Calculated properties

| compound | case | functional | remark | result |
|---|---|---|---|---|
| S at the Rh/TiN coincidence phase boundary with (111) planes facing each other and Ti-terminated TiN | solute occupying the most compressed Rh site, one per 1.00 nm², surface cells matched 16:13, rotated by 13.9°, TiN strained -0.4% and -0.4% | r2SCAN | not checked against measurements; an idealized interface, with no sites tried inside the TiN | impurity segregation energy with respect to the substitutional position in bulk Rh (negative = attractive) -0.30 eV |
| Si at the Σ7 (321)[-111] symmetric tilt grain boundary in fcc Rh | substituting for Rh 2.4 Å from the boundary plane, one solute atom per 0.81 nm² | r2SCAN | this method missed its lab check | impurity segregation energy with respect to the substitutional position in bulk Rh (negative = attractive) -0.07 eV |
| silicon at the coincidence-lattice interface of rhodium (111) with the (0001) face of β-phase Si₃N₄ | solute occupying the most compressed Rh site, one per 1.56 nm², surface cells matched 25:3, rotated by 30°, Si₃N₄ strained 2% and 2% | r2SCAN | not checked against measurements; an idealized interface, with no sites tried inside the Si3N4 | impurity segregation energy with respect to the substitutional position in bulk Rh (negative = attractive) -0.10 eV |
| Ta at the Rh(111)/α-quartz SiO₂(0001) coincidence interface with O-terminated SiO₂ | most stable interstitial site, one solute atom per 0.81 nm², matched at 13:4 surface cells, rotated by 13.9°, SiO₂ strained by -1.5% and -1.5% | r2SCAN | not checked against measurements; an idealized interface, with no sites tried inside the SiO2 | impurity segregation energy with respect to the substitutional position in bulk Rh (negative = attractive) -1.04 eV |
| Ti at the coincidence interface of Rh(111) with Al-terminated α-Al2O3(0001) | one solute atom per 0.75 nm², matched at 3:1 surface cells, rotated by 30°, Al2O3 strained by -2.2% and -2.2% | r2SCAN | not checked against measurements; an idealized interface, with no sites tried inside the Al2O3; the cell's two interfaces act on each other across the thin layer; the host has moments that may be an artifact | segregation energy at the preferred site with respect to the substitutional position in bulk Rh (negative = exothermic) -0.39 eV |
| Mn at the Rh/TaN coincidence phase boundary, (111) plane of Rh against the Ta-terminated (0001) plane of WC-type TaN | on the most open Rh position, 1 solute per 1.00 nm², 16:13 surface-cell ratio, 13.9° in-plane rotation, TaN under 1.5% and 1.5% strain | r2SCAN | not checked against measurements; an idealized interface, with no sites tried inside the TaN | impurity segregation energy with respect to the substitutional position in bulk Rh (negative = attractive) 0.60 eV |
| Si at the coincidence interface of Rh(111) with bcc Ta(110) | one solute atom per 0.75 nm², matched at 6:5 surface cells, rotated by 19.5°, Ta strained by -0.4% and -2.4% | RPBE | not checked against measurements; an idealized interface, with no sites tried inside the Ta | segregation energy at the preferred site with respect to the substitutional position in bulk Rh (negative = exothermic) -0.08 eV |